Relaxed structures from a DFT study of Cl substituting for Si at the coincidence interface of tetragonal MoSi2(110) with O-terminated α-quartz SiO2(0001)

They can include metastable forms and reference structures, such as a clean host or a free molecule. Learned potentials proposed many of the starting structures, and made any amorphous part.

A periodic cell (ClMo47O84Si128), relaxed in r2SCAN with the first 48 atoms held:
260
Lattice="13.5521 0 0 6.7438 11.755 0 -0.2335 0.089 22.9267" pbc="T T T"
Si 16.516 5.208 0.252
Si 14.206 8.975 0.281
Si 16.353 10.419 0.336
Si 7.395 2.476 0.444
Si 11.933 5.32 0.374
Si 7.378 5.059 0.493
Si 9.69 6.48 0.521
Si 7.354 10.395 0.459
Si 11.919 10.469 0.474
Mo 9.691 11.632 0.635
Si 2.939 2.711 0.666
Mo 9.672 3.852 0.741
Mo 14.16 3.919 0.703
Mo 7.372 7.801 0.739
Mo 16.52 7.82 0.676
Mo 18.681 11.581 0.721
Si 5.207 1.284 0.845
Mo 5.17 3.839 0.82
Si 14.221 6.475 0.783
Mo 11.906 7.844 0.814
Mo 14.148 11.671 0.774
Si 9.551 1.259 0.918
Si 5.196 6.381 0.853
Si 9.777 9.135 0.862
Si 18.684 9.075 0.961
Si 13.561 1.619 1.105
Si 11.735 5.017 20.385
Si 16.52 6.663 20.63
Si 7.005 3.799 20.745
Si 12.997 10.16 20.708
Si 10.858 0.272 20.845
Si 2.146 1.629 20.866
O 11.549 3.495 20.899
Si 7.978 8.313 20.953
O 2.802 5.294 21.49
O 13.618 8.91 21.526
O 2.365 0.235 21.636
O 16.378 7.924 21.607
O 7.434 2.557 21.688
O 6.739 5.064 21.739
O 11.591 6.006 21.662
O 17.234 10.795 21.851
O 12.468 11.173 21.883
O 11.331 1.356 22
O 8.478 7.139 22.009
O 7.2 9.367 21.969
O 1.94 2.75 22.056
Si 11.523 3.014 22.494
Si 4.035 0.568 2.941
Mo 1.804 1.889 2.878
Si 8.579 3.21 2.91
Si 13.05 3.313 2.923
Si 6.308 4.488 2.925
Si 10.808 4.507 2.853
Si 15.315 4.536 2.891
Mo 8.558 5.834 2.939
Si 10.822 7.136 2.94
Si 15.357 7.155 2.919
Si 8.515 8.417 2.935
Si 13.065 8.46 2.915
Si 8.553 11.041 2.89
Si 13.075 11.025 2.907
Si 17.55 11.039 2.889
Si 8.539 0.558 3.011
Mo 6.295 1.897 3.007
Mo 10.836 1.877 2.984
Si 4.053 3.234 2.962
Mo 4.039 5.837 3.008
Mo 13.076 5.847 2.956
Si 6.313 7.123 2.976
Si 17.54 8.427 3.022
Mo 6.298 9.732 3.013
Mo 15.33 9.734 3.008
Mo 10.79 9.751 3.016
Si 13.07 0.476 3.069
Si 0.678 1.269 5.201
Si 5.197 1.252 5.187
Si 9.72 1.262 5.218
Si 2.904 2.557 5.178
Si 7.442 2.559 5.223
Si 11.945 2.563 5.21
Mo 5.175 3.866 5.218
Mo 9.696 3.868 5.203
Mo 14.21 3.855 5.179
Si 7.447 5.176 5.192
Si 11.947 5.178 5.203
Si 16.456 5.18 5.223
Si 5.155 6.47 5.21
Si 9.665 6.462 5.178
Si 14.184 6.477 5.177
Mo 7.418 7.785 5.238
Mo 11.935 7.777 5.208
Mo 16.458 7.778 5.245
Si 5.162 9.099 5.246
Si 9.682 9.091 5.201
Si 14.209 9.101 5.217
Si 7.409 10.382 5.232
Si 11.938 10.389 5.223
Si 16.441 10.387 5.219
Mo 9.655 11.719 5.199
Mo 14.187 11.709 5.232
Mo 18.705 11.697 5.242
Si 4.05 0.584 7.42
Si 13.079 0.639 7.441
Mo 1.793 1.917 7.436
Si 4.06 3.223 7.45
Si 10.819 7.125 7.435
Mo 15.296 9.749 7.437
Si 8.589 0.586 7.508
Mo 6.312 1.907 7.46
Mo 10.829 1.948 7.46
Si 8.588 3.216 7.496
Si 13.079 3.219 7.503
Si 6.306 4.509 7.479
Si 10.823 4.503 7.523
Si 15.33 4.511 7.51
Mo 4.035 5.816 7.459
Mo 8.554 5.816 7.485
Mo 13.081 5.805 7.462
Si 6.275 7.134 7.5
Si 15.327 7.146 7.46
Si 8.551 8.419 7.482
Si 13.073 8.44 7.478
Si 17.574 8.475 7.538
Mo 6.268 9.733 7.511
Mo 10.792 9.733 7.45
Si 8.532 11.044 7.462
Si 13.066 11.051 7.508
Si 17.554 11.065 7.601
Mo 12.018 0.083 9.649
Si 5.156 1.244 9.637
Si 2.947 2.45 9.632
Mo 5.153 3.852 9.608
Mo 9.612 11.664 9.633
Si 9.755 1.277 9.706
Si 14.162 1.289 9.653
Si 7.404 2.6 9.727
Si 7.456 5.131 9.729
Si 12.061 5.096 9.74
Si 2.967 5.243 9.74
Si 5.144 6.447 9.749
Si 9.749 6.451 9.672
Si 14.207 6.483 9.701
Mo 7.421 7.76 9.731
Mo 11.98 7.753 9.654
Mo 16.493 7.765 9.693
Si 9.749 9.048 9.721
Si 14.255 9.14 9.723
Si 7.431 10.351 9.696
Mo 14.117 11.78 9.717
Mo 14.315 3.83 9.782
Mo 9.733 3.888 9.767
Si 11.881 10.362 9.761
Mo 18.673 9.155 10.025
Mo 11.934 2.592 10.797
Cl 18.33 10.785 11.751
O 10.078 3.668 11.918
Si 15.621 3.929 11.862
Si 7.626 6.7 11.932
Si 16.603 8.642 11.948
Si 8.948 11.398 11.905
Si 6.755 0.563 11.951
Si 12.339 7.597 11.988
O 3.537 3.256 12.326
O 5.412 1.309 12.53
O 12.498 2.043 12.597
O 0.867 0.106 12.715
O 8.788 5.861 12.714
O 13.617 6.995 12.807
O 15.626 9.638 12.796
O 9.632 10.268 12.834
O 6.326 6.556 12.939
O 17.852 8.334 12.966
O 15.287 4.899 13.119
O 11.345 8.154 13.143
Si 9.468 4.443 13.203
O 7.662 0.247 13.263
Si 4.519 2.411 13.335
Si 13.395 1.084 13.542
Si 5.487 7.645 13.806
Si 10.443 9.307 13.831
Si 14.4 6.036 13.858
Si 15.229 10.748 13.904
O 8.278 3.62 14.011
O 5.587 3.382 14.061
O 10.671 4.829 14.233
O 3.525 1.621 14.338
O 6.599 8.718 14.335
O 12.417 0.19 14.484
O 14.41 1.924 14.505
O 11.476 10.264 14.619
O 16.547 11.334 14.608
O 15.481 6.929 14.674
O 9.315 8.548 14.691
O 13.283 5.315 14.763
O 14.183 10.05 14.918
Si 6.947 3.535 14.956
O 4.676 6.948 15.011
Si 2.251 1.847 15.331
Si 11.788 5.109 15.366
Si 7.854 8.677 15.376
Si 17.87 11.754 15.438
Si 12.74 10.21 15.634
Si 16.753 7.023 15.687
O 6.771 4.898 15.805
O 7.006 2.268 15.979
O 2.434 3.282 16.026
O 10.821 1.393 16.198
O 11.406 6.471 16.165
O 7.856 10.024 16.247
O 7.68 7.368 16.273
O 2.275 0.638 16.403
O 11.883 3.836 16.357
O 12.702 11.597 16.442
O 16.604 8.419 16.49
O 12.546 8.904 16.539
O 18.167 10.571 16.508
O 3.201 5.757 16.658
Si 7.285 5.953 16.913
Si 6.585 1.173 17.105
Si 11.302 2.577 17.186
Si 2.645 4.357 17.201
Si 11.981 7.557 17.221
Si 8.483 11.118 17.248
Si 17.378 9.493 17.431
O 8.636 5.339 17.547
O 7.945 0.736 17.882
O 14.765 4.671 17.87
O 10.011 3.092 18.017
O 6.116 6.258 17.99
O 13.259 6.917 17.964
O 5.434 1.745 18.094
O 12.473 1.995 18.149
O 9.702 10.477 18.114
O 3.743 3.796 18.222
O 10.759 8.023 18.184
O 7.271 11.593 18.193
O 4.924 8.691 18.319
O 16.262 10.306 18.294
Si 9.364 4.433 18.657
Si 14.18 5.876 18.781
Si 5.566 7.373 19.038
Si 15.348 11.479 18.958
Si 13.255 0.912 19.063
Si 4.563 2.708 19.07
Si 10.355 9.326 19.064
O 10.582 5.306 19.287
O 15.4 6.684 19.45
O 8.235 4.053 19.737
O 13.231 5.146 19.842
O 11.713 9.827 19.777
O 14.14 10.833 19.797
O 9.578 0.606 19.93
O 4.439 6.677 19.937
O 6.867 7.811 19.912
O 18.905 11.811 19.917
O 0.776 1.676 20.001
O 3.467 1.904 19.954
O 5.618 3.493 19.995
O 9.246 8.912 20.176

A periodic cell (ClMo47O84Si128), relaxed in r2SCAN with the first 48 atoms held:
260
Lattice="13.5521 0 0 6.7438 11.755 0 -0.2335 0.089 22.9267" pbc="T T T"
Si 16.516 5.208 0.252
Si 14.206 8.975 0.281
Si 16.353 10.419 0.336
Si 7.395 2.476 0.444
Si 11.933 5.32 0.374
Si 7.378 5.059 0.493
Si 9.69 6.48 0.521
Si 7.354 10.395 0.459
Si 11.919 10.469 0.474
Mo 9.691 11.632 0.635
Si 2.939 2.711 0.666
Mo 9.672 3.852 0.741
Mo 14.16 3.919 0.703
Mo 7.372 7.801 0.739
Mo 16.52 7.82 0.676
Mo 18.681 11.581 0.721
Si 5.207 1.284 0.845
Mo 5.17 3.839 0.82
Si 14.221 6.475 0.783
Mo 11.906 7.844 0.814
Mo 14.148 11.671 0.774
Si 9.551 1.259 0.918
Si 5.196 6.381 0.853
Si 9.777 9.135 0.862
Si 18.684 9.075 0.961
Si 13.561 1.619 1.105
Si 11.735 5.017 20.385
Si 16.52 6.663 20.63
Si 7.005 3.799 20.745
Si 12.997 10.16 20.708
Si 10.858 0.272 20.845
Si 2.146 1.629 20.866
O 11.549 3.495 20.899
Si 7.978 8.313 20.953
O 2.802 5.294 21.49
O 13.618 8.91 21.526
O 2.365 0.235 21.636
O 16.378 7.924 21.607
O 7.434 2.557 21.688
O 6.739 5.064 21.739
O 11.591 6.006 21.662
O 17.234 10.795 21.851
O 12.468 11.173 21.883
O 11.331 1.356 22
O 8.478 7.139 22.009
O 7.2 9.367 21.969
O 1.94 2.75 22.056
Si 11.523 3.014 22.494
Si 4.039 0.562 2.942
Mo 1.808 1.883 2.878
Si 8.582 3.202 2.915
Si 13.054 3.305 2.927
Si 6.312 4.479 2.929
Si 10.811 4.498 2.862
Si 15.318 4.527 2.897
Mo 8.562 5.825 2.929
Si 10.827 7.128 2.937
Si 15.361 7.143 2.921
Si 8.522 8.409 2.932
Si 13.069 8.451 2.911
Si 8.557 11.034 2.886
Si 13.078 11.019 2.905
Si 17.555 11.031 2.888
Si 8.544 0.552 3.009
Mo 6.301 1.889 3.008
Mo 10.843 1.87 2.981
Si 4.057 3.227 2.964
Mo 4.043 5.827 3.006
Mo 13.08 5.838 2.957
Si 6.317 7.113 2.973
Si 17.543 8.418 3.017
Mo 6.304 9.726 3.008
Mo 10.796 9.743 3.012
Mo 15.333 9.727 2.999
Si 13.081 0.47 3.063
Si 5.202 1.246 5.2
Si 0.684 1.254 5.208
Si 9.722 1.252 5.219
Si 2.909 2.545 5.185
Si 7.456 2.547 5.234
Si 11.949 2.553 5.217
Mo 14.216 3.841 5.186
Mo 5.179 3.861 5.219
Mo 9.704 3.851 5.208
Si 2.915 5.163 5.225
Si 7.455 5.155 5.194
Si 11.953 5.161 5.211
Si 9.678 6.446 5.162
Si 5.163 6.458 5.207
Si 14.192 6.46 5.181
Mo 7.431 7.765 5.22
Mo 11.947 7.764 5.207
Mo 16.463 7.761 5.237
Si 5.175 9.079 5.233
Si 9.691 9.081 5.193
Si 14.212 9.084 5.187
Si 7.421 10.364 5.236
Si 11.942 10.379 5.218
Si 16.444 10.37 5.206
Mo 9.657 11.705 5.19
Mo 14.196 11.686 5.229
Mo 18.712 11.687 5.226
Si 4.046 0.567 7.397
Mo 6.284 1.875 7.41
Mo 8.582 5.815 7.441
Si 10.827 7.103 7.432
Si 15.344 7.125 7.446
Mo 10.808 9.716 7.446
Si 8.554 0.625 7.516
Si 13.071 0.6 7.453
Mo 1.79 1.903 7.45
Mo 10.837 1.908 7.46
Si 4.081 3.209 7.476
Si 13.076 3.19 7.534
Si 6.333 4.462 7.499
Si 10.82 4.468 7.531
Si 15.34 4.49 7.507
Mo 4.042 5.817 7.466
Mo 13.101 5.792 7.476
Si 6.306 7.118 7.478
Si 8.568 8.413 7.465
Si 13.079 8.421 7.471
Si 17.634 8.455 7.548
Mo 6.293 9.713 7.47
Mo 15.338 9.716 7.456
Si 8.534 11.019 7.47
Si 13.074 11.03 7.497
Si 17.586 11.047 7.476
Si 8.576 3.183 7.623
Si 0.621 1.246 9.646
Si 5.162 1.177 9.574
Si 7.521 5.21 9.643
Mo 11.972 7.734 9.649
Mo 9.598 11.664 9.632
Mo 18.711 11.685 9.635
Si 9.743 1.276 9.741
Si 2.979 2.437 9.651
Mo 5.236 3.852 9.666
Si 12.026 5.05 9.74
Si 3.033 5.181 9.734
Si 14.21 6.441 9.708
Si 5.177 6.476 9.713
Si 9.736 6.469 9.669
Mo 7.458 7.762 9.697
Mo 16.469 7.821 9.703
Si 9.742 9.05 9.715
Si 14.195 9.173 9.742
Si 7.378 10.34 9.75
Si 16.442 10.461 9.688
Mo 14.152 11.703 9.677
Mo 14.344 3.809 9.79
Mo 9.749 3.876 9.84
Si 11.87 10.353 9.756
Mo 5.156 9.134 10.243
Mo 12.036 2.412 10.745
Cl 6.781 3.165 11.593
Si 6.692 0.895 11.905
O 9.859 3.752 11.938
Si 15.572 3.92 11.916
Si 7.573 6.793 11.914
Si 16.598 8.811 11.907
Si 8.915 11.386 11.905
Si 12.289 7.631 11.984
O 3.436 3.192 12.41
O 18.204 8.88 12.523
O 5.209 1.094 12.642
O 12.483 1.978 12.562
O 0.838 0.073 12.738
O 8.657 5.941 12.771
O 13.576 7.014 12.766
O 15.744 9.817 12.84
O 9.573 10.226 12.81
O 6.243 6.742 12.896
O 7.721 0.481 13.121
O 15.288 4.969 13.129
O 11.358 8.219 13.175
Si 9.315 4.508 13.252
Si 4.396 2.289 13.402
Si 13.323 1 13.551
Si 5.459 7.951 13.631
Si 14.304 6.046 13.839
Si 10.374 9.308 13.848
Si 15.142 10.95 13.84
O 8.169 3.692 14.117
O 5.442 3.225 14.216
O 10.54 4.864 14.27
O 12.258 0.088 14.369
O 3.341 1.518 14.356
O 6.577 8.861 14.365
O 14.244 1.837 14.606
O 13.166 5.25 14.64
O 4.334 7.356 14.607
O 9.254 8.486 14.658
O 13.988 10.201 14.681
O 11.283 10.295 14.736
O 16.361 11.473 14.739
O 15.244 6.973 14.776
Si 6.833 3.512 15.029
Si 11.714 5.117 15.346
Si 2.123 1.823 15.378
Si 7.828 8.671 15.391
Si 17.788 11.746 15.438
Si 16.633 7.091 15.6
Si 12.655 10.259 15.593
O 6.605 4.879 15.866
O 2.352 3.284 15.999
O 7.02 2.265 16.051
O 11.429 6.501 16.148
O 10.897 1.385 16.23
O 7.583 7.331 16.221
O 7.912 9.983 16.307
O 11.847 3.866 16.361
O 3.357 5.713 16.387
O 18.089 10.51 16.446
O 2.198 0.672 16.503
O 12.618 8.911 16.463
O 12.677 11.601 16.471
O 16.515 8.357 16.595
Si 7.233 5.929 16.917
Si 6.566 1.167 17.147
Si 2.692 4.416 17.092
Si 11.316 2.596 17.204
Si 11.994 7.608 17.183
Si 8.459 11.116 17.308
Si 17.338 9.471 17.444
O 8.608 5.319 17.515
O 14.835 4.85 17.752
O 7.93 0.731 17.91
O 10.01 3.092 18.027
O 6.106 6.261 18.023
O 13.234 6.994 18.004
O 5.41 1.745 18.121
O 10.747 8.1 18.103
O 12.493 2.039 18.176
O 3.753 3.836 18.153
O 9.689 10.542 18.194
O 7.203 11.55 18.213
O 4.921 8.7 18.314
O 16.267 10.317 18.323
Si 9.353 4.438 18.647
Si 14.174 5.929 18.761
Si 5.559 7.389 19.048
Si 15.347 11.485 18.98
Si 13.243 0.918 19.07
Si 4.545 2.754 19.053
Si 10.354 9.344 19.067
O 10.563 5.313 19.295
O 15.38 6.714 19.477
O 8.225 4.057 19.728
O 13.218 5.124 19.772
O 11.719 9.814 19.781
O 14.142 10.832 19.812
O 9.57 0.619 19.947
O 3.44 1.962 19.939
O 4.432 6.682 19.936
O 6.857 7.83 19.918
O 18.89 11.815 19.912
O 0.776 1.661 20.005
O 5.609 3.521 19.988
O 9.257 8.882 20.172

A periodic cell (ClMo47O84Si128), relaxed in r2SCAN with the first 48 atoms held:
260
Lattice="13.5521 0 0 6.7438 11.755 0 -0.2335 0.089 22.9267" pbc="T T T"
Si 16.516 5.208 0.252
Si 14.206 8.975 0.281
Si 16.353 10.419 0.336
Si 7.395 2.476 0.444
Si 11.933 5.32 0.374
Si 7.378 5.059 0.493
Si 9.69 6.48 0.521
Si 7.354 10.395 0.459
Si 11.919 10.469 0.474
Mo 9.691 11.632 0.635
Si 2.939 2.711 0.666
Mo 9.672 3.852 0.741
Mo 14.16 3.919 0.703
Mo 7.372 7.801 0.739
Mo 16.52 7.82 0.676
Mo 18.681 11.581 0.721
Si 5.207 1.284 0.845
Mo 5.17 3.839 0.82
Si 14.221 6.475 0.783
Mo 11.906 7.844 0.814
Mo 14.148 11.671 0.774
Si 9.551 1.259 0.918
Si 5.196 6.381 0.853
Si 9.777 9.135 0.862
Si 18.684 9.075 0.961
Si 13.561 1.619 1.105
Si 11.735 5.017 20.385
Si 16.52 6.663 20.63
Si 7.005 3.799 20.745
Si 12.997 10.16 20.708
Si 10.858 0.272 20.845
Si 2.146 1.629 20.866
O 11.549 3.495 20.899
Si 7.978 8.313 20.953
O 2.802 5.294 21.49
O 13.618 8.91 21.526
O 2.365 0.235 21.636
O 16.378 7.924 21.607
O 7.434 2.557 21.688
O 6.739 5.064 21.739
O 11.591 6.006 21.662
O 17.234 10.795 21.851
O 12.468 11.173 21.883
O 11.331 1.356 22
O 8.478 7.139 22.009
O 7.2 9.367 21.969
O 1.94 2.75 22.056
Si 11.523 3.014 22.494
Si 4.034 0.565 2.942
Mo 1.803 1.887 2.88
Si 8.58 3.205 2.91
Si 13.051 3.308 2.924
Si 6.307 4.482 2.925
Si 10.81 4.503 2.855
Si 15.313 4.53 2.897
Mo 8.56 5.83 2.932
Si 10.826 7.131 2.938
Si 15.357 7.148 2.921
Si 8.521 8.414 2.928
Si 13.066 8.455 2.915
Si 8.555 11.04 2.889
Si 13.075 11.021 2.903
Si 17.552 11.035 2.888
Si 8.539 0.554 3.008
Mo 6.295 1.894 3.009
Mo 10.839 1.872 2.985
Si 4.052 3.23 2.963
Mo 4.039 5.833 3.005
Mo 13.077 5.841 2.957
Si 6.314 7.117 2.973
Si 17.539 8.422 3.021
Mo 6.3 9.729 3.011
Mo 10.794 9.748 3.015
Mo 15.331 9.729 3.007
Si 13.076 0.474 3.067
Si 5.196 1.249 5.187
Si 0.677 1.262 5.211
Si 9.723 1.259 5.208
Si 2.905 2.553 5.19
Si 7.442 2.554 5.226
Si 11.949 2.561 5.219
Mo 14.211 3.849 5.189
Mo 5.175 3.86 5.217
Mo 9.701 3.859 5.202
Si 2.906 5.171 5.213
Si 7.45 5.164 5.183
Si 11.951 5.168 5.208
Si 5.152 6.465 5.215
Si 9.673 6.452 5.169
Si 14.19 6.47 5.188
Mo 7.434 7.774 5.217
Mo 11.945 7.771 5.213
Mo 16.453 7.774 5.245
Si 5.171 9.087 5.234
Si 9.689 9.088 5.197
Si 14.21 9.092 5.199
Si 7.417 10.371 5.237
Si 11.939 10.385 5.223
Si 16.438 10.377 5.214
Mo 9.658 11.716 5.199
Mo 14.189 11.697 5.234
Mo 18.709 11.693 5.237
Si 4.048 0.587 7.42
Mo 1.787 1.901 7.443
Mo 4.053 5.834 7.422
Si 6.334 7.131 7.426
Si 10.815 7.117 7.438
Mo 10.804 9.73 7.446
Si 8.58 0.61 7.476
Si 13.068 0.608 7.463
Mo 6.314 1.896 7.46
Mo 10.823 1.927 7.465
Si 4.048 3.238 7.487
Si 8.589 3.213 7.508
Si 6.296 4.496 7.479
Si 10.823 4.483 7.527
Si 15.338 4.505 7.494
Mo 8.572 5.793 7.466
Mo 13.078 5.806 7.471
Si 15.35 7.095 7.486
Si 8.563 8.419 7.473
Si 13.078 8.429 7.476
Si 17.617 8.474 7.548
Mo 6.29 9.721 7.48
Mo 15.325 9.751 7.492
Si 8.527 11.028 7.474
Si 13.061 11.05 7.503
Si 17.591 11.053 7.503
Si 13.077 3.198 7.554
Si 5.197 6.583 9.517
Si 0.625 1.267 9.648
Si 5.109 1.284 9.642
Mo 5.143 3.882 9.643
Mo 9.595 11.675 9.626
Mo 18.718 11.696 9.64
Si 9.816 1.295 9.75
Si 2.926 2.462 9.678
Si 7.351 2.59 9.719
Si 7.475 5.137 9.701
Si 12.03 5.099 9.727
Si 9.726 6.446 9.682
Si 14.201 6.472 9.721
Mo 7.476 7.728 9.7
Mo 11.961 7.762 9.651
Mo 16.451 7.805 9.689
Si 9.741 9.055 9.716
Si 11.853 10.384 9.745
Mo 14.126 11.745 9.706
Mo 14.304 3.843 9.776
Mo 9.731 3.862 9.797
Si 14.186 9.136 9.756
Si 7.372 10.335 9.756
Si 16.422 10.472 9.752
Mo 18.675 9.154 10.226
Mo 12.106 2.543 10.733
Cl 4.118 5.178 11.657
Si 6.731 0.51 11.949
O 9.987 3.728 11.935
Si 2.23 3.983 11.926
Si 7.652 6.785 11.92
Si 16.68 8.826 11.888
Si 8.955 11.336 11.891
Si 12.3 7.561 11.978
O 12.62 1.994 12.537
O 18.266 8.839 12.541
O 5.363 1.171 12.577
O 3.191 2.793 12.583
O 8.76 5.923 12.739
O 13.597 6.944 12.746
O 7.625 11.746 12.736
O 9.666 10.188 12.778
O 15.764 9.637 12.942
O 6.373 6.756 12.956
Si 9.373 4.471 13.22
O 15.201 4.822 13.201
O 11.335 8.08 13.176
O 7.648 0.205 13.255
Si 13.441 1.013 13.537
Si 4.438 2.198 13.451
Si 5.539 7.95 13.659
Si 10.47 9.281 13.827
Si 14.313 5.998 13.855
O 8.143 3.651 13.968
Si 15.234 10.773 13.969
O 5.474 3.29 14.063
O 10.534 4.794 14.32
O 12.378 0.157 14.421
O 6.643 8.891 14.376
O 0.901 1.806 14.537
O 3.623 1.392 14.597
O 4.422 7.332 14.632
O 11.526 10.262 14.552
O 13.15 5.312 14.717
O 15.314 6.938 14.719
O 9.35 8.586 14.746
O 16.503 11.433 14.673
Si 6.841 3.512 14.939
O 14.199 10.052 14.97
Si 2.266 1.782 15.416
Si 11.699 5.1 15.392
Si 7.883 8.691 15.415
Si 17.881 11.754 15.444
Si 16.68 7.087 15.581
Si 12.729 10.21 15.635
O 6.658 4.868 15.809
O 6.975 2.247 15.959
O 2.444 3.266 16.007
O 10.891 1.379 16.238
O 11.349 6.46 16.206
O 7.648 7.309 16.18
O 11.874 3.845 16.395
O 3.376 5.725 16.403
O 7.894 9.972 16.373
O 16.547 8.377 16.547
O 12.48 8.903 16.52
O 18.155 10.519 16.463
O 12.674 11.585 16.462
O 2.192 0.669 16.576
Si 7.254 5.921 16.883
Si 6.552 1.175 17.105
Si 2.715 4.42 17.097
Si 11.322 2.577 17.223
Si 11.938 7.564 17.23
Si 17.354 9.482 17.427
Si 8.469 11.1 17.359
O 8.607 5.294 17.511
O 14.842 4.84 17.736
O 7.912 0.755 17.893
O 10.015 3.077 18.041
O 6.116 6.281 17.976
O 13.231 6.972 17.985
O 5.398 1.772 18.075
O 12.497 2.002 18.184
O 3.757 3.869 18.191
O 10.716 8.029 18.192
O 9.722 10.514 18.199
O 4.909 8.699 18.322
O 16.257 10.336 18.273
O 7.231 11.515 18.29
Si 9.355 4.428 18.649
Si 14.178 5.915 18.75
Si 4.544 2.754 19.049
Si 5.563 7.383 19.034
Si 15.338 11.496 18.956
Si 13.251 0.902 19.097
Si 10.358 9.323 19.095
O 10.563 5.307 19.295
O 15.379 6.704 19.473
O 8.227 4.057 19.732
O 13.217 5.118 19.765
O 11.728 9.801 19.783
O 14.14 10.835 19.799
O 9.576 0.61 19.931
O 3.439 1.951 19.928
O 4.435 6.676 19.927
O 6.867 7.82 19.906
O 18.896 11.799 19.931
O 0.768 1.676 20.022
O 5.614 3.501 19.99
O 9.258 8.911 20.209
